Calculated properties

With DFT (PBEsol), we obtain for CoNi3In12 [Amm2] an E_mix (ref. CoIn3 and NiIn3, both P42/mnm) of 1.740 meV atom⁻¹.